Calculated properties

[DFT-PBEsol] P1 S4 Sb1 (space group No. 82): hole mass (harmonic mean over directions) = 0.530 m_e
[DFT-PBEsol] Sc3AlN4 (space group Imm2): hole mass (harmonic mean over directions) = 0.380 m_e, shear modulus (Hill average) = 74.40 GPa, Young's modulus (Hill average) = 195.5 GPa, highest zone-centre vibration of the computed cell = 691.1 cm⁻¹, Poisson's ratio (Hill average) = 0.314, longitudinal speed of sound in a polycrystal = 8.649 km/s
[mBJ+SOC] K1 Li1 Te1 (space group No. 129), at 2 gigapascals (remark: doubtful): hole mass (harmonic mean over directions) = 0.798 m_e
[DFT-PBE] Li3 Sb1 (space group No. 225): hole mass (harmonic mean over directions) = 0.280 m_e
[DFT-r2SCAN] Cu3TaS4 (space group I-42m) (remark: doubtful): hole mass (harmonic mean over directions) = 1.915 m_e
[rev-vdW-DF2] Ge2 S1 Te1 (space group No. 160), (0001) biaxial strain, ε = +0.75% (remark: doubtful): hole mass (harmonic mean over directions) = 0.155 m_e
[DFT-PBE] Te1 Zn1 (space group No. 216), uniaxially strained by +2% along [111]: hole mass (harmonic mean over directions) = 0.193 m_e; vs experiment: unstrained Te1 Zn1 (F-43m): hole mass = 0.65 m_e (298 K)
[DFT-PBE] ScInN2 (space group R-3m), +3.6% shear strain between [0001] and [1-100] (remark: doubtful): hole mass (harmonic mean over directions) = 0.416 m_e
[PBE+D3(BJ)] Mg1 O2 Zn1 (space group No. 123), +4.5% shear deformation between [001] and [100] (remark: doubtful): hole mass (harmonic mean over directions) = 0.754 m_e
[RPBE] Fe1 S1 Se1 (space group No. 18), 2/2 superlattice (remark: doubtful): hole mass (harmonic mean over directions) = 2.010 m_e
[mBJ] cristobalite-type BAsO₄, at 10 gigapascals: hole mass (harmonic mean over directions) = 3.193 m_e
[DFT-PBE] Al1 B1 P1 Sb1 (space group No. 156): hole mass (harmonic mean over directions) = 0.282 m_e
[DFT-r2SCAN] CaBe2P2 (space group P-3m1): hole mass (harmonic mean over directions) = 0.280 m_e
[PBE+D3] Br4 K3 Li1 (space group No. 221): hole mass (harmonic mean over directions) = 1.253 m_e, shear modulus (Hill average) = 8.65 GPa, Young's modulus (Hill average) = 22.16 GPa, highest zone-centre vibration of the computed cell = 150.3 cm⁻¹, Poisson's ratio (Hill average) = 0.281, longitudinal speed of sound in a polycrystal = 3.202 km/s
[DFT-r2SCAN] Au2 S1 (space group No. 224), at 2 gigapascals: hole mass (harmonic mean over directions) = 0.453 m_e
[mBJ] anti-CdCl2-type Cs2O (space group R-3m), at 3 GPa: hole mass (harmonic mean over directions) = 1.557 m_e
[rev-vdW-DF2] N2 Na1 Ta1 (space group No. 166), (11-20) biaxial strain, ε = -1.6% (remark: doubtful): hole mass (harmonic mean over directions) = 0.375 m_e
[DFT-r2SCAN] Al2 N3 Sc1 (space group No. 119) (remark: doubtful): hole mass (harmonic mean over directions) = 1.766 m_e
[DFT-PBEsol] Br3 I1 Li4 (space group No. 221) (remark: doubtful): hole mass (harmonic mean over directions) = 0.946 m_e
[DFT-PBE] zinc-blende CuCl (space group F-43m): hole mass (harmonic mean over directions) = 0.798 m_e; vs experiment: hole mass = 2 m_e
[revPBE] wurtzite AlN (space group No. 186), (0001) biaxial strain, ε = +2%: hole mass (harmonic mean over directions) = 0.646 m_e
[DFT-PBE] B1 Ga1 P1 Sb1 (space group No. 156): hole mass (harmonic mean over directions) = 0.219 m_e
[DFT-PBE] antifluorite Na₂Se (space group No. 225): hole mass (harmonic mean over directions) = 0.766 m_e
[WC] w-BN (space group No. 186), +2.25% shear deformation between [11-20] and [0001]: hole mass (harmonic mean over directions) = 0.700 m_e
[DFT-PBEsol] Cl1 I1 K2 (space group No. 123): hole mass (harmonic mean over directions) = 1.048 m_e, shear modulus (Hill average) = 7.34 GPa, Young's modulus (Hill average) = 18.76 GPa, highest zone-centre vibration of the computed cell = 149.1 cm⁻¹, energy of mixing from KCl and KI in the Fm-3m structure = 51.17 meV/atom, Poisson's ratio (Hill average) = 0.278
[DFT-PBE] rock-salt KBr (space group No. 225): hole mass (harmonic mean over directions) = 1.447 m_e, shear modulus (Hill average) = 7.48 GPa, Young's modulus (Hill average) = 18.94 GPa, elastic constant C11 = 30.41 GPa, elastic constant C12 = 5.10 GPa, elastic constant C44 = 5.18 GPa; vs experiment: shear modulus = 7.9 GPa (rock salt, single crystal, 300 K, Hill average of single-crystal constants, ultrasonic pulse), Young's modulus = 26.9 GPa (cubic, single crystal), C11 = 34.9 GPa (single crystal, 298 K), C12 = 5.81 GPa (300 K), C44 = 5.08 GPa (rock salt, single crystal)
[LAK] rhombohedral KNbO₃, (0001) biaxial strain, ε = -1.5% (remark: doubtful): hole mass (harmonic mean over directions) = 1.690 m_e
[PBE+D3(BJ)] CdCl2-type CdBr₂, uniaxially strained by +3% along [11-20] (remark: doubtful): hole mass (harmonic mean over directions) = 1.271 m_e
[DFT-PBEsol] Al1 In1 O3 (space group No. 160) (remark: doubtful): hole mass (harmonic mean over directions) = 1.458 m_e
[DFT-r2SCAN] calcite-type GaBO₃ (space group No. 167) (remark: doubtful): hole mass (harmonic mean over directions) = 1.389 m_e
[LAK] Al1 Ga1 N3 Sc1 (space group No. 156): hole mass (harmonic mean over directions) = 0.736 m_e
[DFT (LDA)] Al1 B1 N2 (space group No. 8): hole mass (harmonic mean over directions) = 0.867 m_e, energy of mixing from AlN and BN in the P63mc structure = 332.0 meV/atom